First-principles data

1. AgScTe₂ in C2/m: derived from AMSET without the carriers' screening of phonons (r²SCAN's bands fitted to HSE06's, with spin-orbit coupling), and from the phonons' Boltzmann equation (r²SCAN) peak n-type ZT at 900 K with the lattice thermal conductivity scaled from 300 K 1.96
2. MgH2 in Cmce: HSE06 calculated electronic band gap 4.73 eV
3. HfTa3C4 in Pm-3m, (100) surface: r2SCAN specific surface energy 1.71 J/m^2
4. CrHfSbO₆ in P4₂nm: r²SCAN+U (remark: without scattering by spins) a-axis lattice thermal conductivity κ_lat at 300 K (r2SCAN+U, phonon BTE) 17.34 W/mK, b-axis lattice thermal conductivity κl at T = 300 K from Boltzmann transport theory at the r²SCAN+U level 17.34 W/mK, κph ∥ c (300 K, BTE, r2SCAN with Hubbard U) 18.65 W/mK, largest eigenvalue of κ_lat (r2SCAN+U, phonon BTE, T = 300 K) 18.65 W/mK, average κL at 300 K without isotope scattering (r2SCAN+U, phonon BTE) 17.94 W/mK